compound; case; method; remark; result
amorphous SiO2 with 4.1 OH per nm²; "etch step (*O)Si(OH)3 + H2O(g) + H2O(g) → *OH + H2O(g) + Si(OH)4(g) (H2O breaking the last Si-O back bond, with a second H2O as the proton's relay; once the site has reacted with 2 H2O), at the Si that starts bonded to O at 1.61, O at 1.61, O at 1.63 and O at 1.65 Å, whose 1.63 Å bond breaks, 1.45 nm² cell"; r2SCAN+rVV10; "not checked against measurements; one patch of a glass that a learned potential made; one site of one small amorphous model; the surface is metastable, as it has a lower form"; "co-adsorption energy of the two reactant molecules (negative if bound) -1.49 eV; net energy change from isolated reactants to isolated products 0.67 eV; reaction energy before product desorption (relative to isolated reactants) -0.96 eV; ΔE_des for removal of both gas-phase products 1.63 eV"
β-Si3N4(0001) with surface group densities of 6.0 nm⁻² for NH2 and 6.0 nm⁻² for NH; "etch step (*N)2ZrF2 + HF(g) + H2O(g) → (*N)ZrF3 + *NH + H2O(g) (HF breaking the Zr-N back bond, with H2O as the proton's relay; once the site has reacted with 1 HF; Zr in place of the reacting Si atom; the site also has a dative bond to *NH; the site also has a dative bond to *NH2), 1.50 nm² supercell"; HSE06-D3(BJ)//r2SCAN+rVV10; not checked against measurements; co-adsorption energy of the two reactant molecules (negative if bound) -1.16 eV
Si(111) with every top Si atom bearing a single H; etch step (*Si)3SiF + HF(g) + NH3(g) → (*Si)2SiF2 + *SiH + NH3(g) (HF breaking the Si-Si back bond, with NH3 as the proton's relay), surface unit cell of 1.15 nm²; ωB97M-V//r2SCAN+rVV10; not checked against measurements; "co-adsorption energy of both molecules before reaction (negative if bound) -0.88 eV; energy of reaction between the separated reactants and the separated products -0.66 eV; ΔE from separated reactants to adsorbed products, prior to desorption -0.84 eV; reaction energy of the product desorption step 0.18 eV"